Computed values

formula  space group  system  functional  remark  result
Fe1 K4 O12 Os1 Ru2  #160  -  r2SCAN  doubtful  electronic DOS in a window of about ±0.4 eV centered on the Fermi energy 0.363 states/eV per atom; spin polarization P close to the Fermi level 29.55 %; energy relative to the composition-weighted average of K<sub>2</sub>FeRuO<sub>6</sub> and K<sub>2</sub>OsRuO<sub>6</sub> in their R-3m forms -50.81 meV/atom
Mn4Co5Ni  P4/mmm  Fe substituting for Mn (14-fold site), 25% Fe  PBEsol  -  electronic DOS in a window of about ±0.4 eV centered on the Fermi energy 1.123 states/eV per atom; spin polarization P close to the Fermi level 4.76 %; net magnetic moment of the simulation cell (spin only) 18.14 Bohr magnetons; maximum local spin moment 2.722 Bohr magnetons